* amorphous SiO2 with 4.1 OH per nm², Mo(CO)6 adsorbed on a full inhibitor layer of CF3COOH (bound by CF3COOH + OH* → C2O2F3* + H2O; 3.4 per nm²), 1.45 nm² cell: ωB97M-V//r²SCAN+rVV10 (remark: not checked against measurements; one patch of a glass that a learned potential made; the slab has a lower form) molecular adsorption energy (negative if bound) -0.62 eV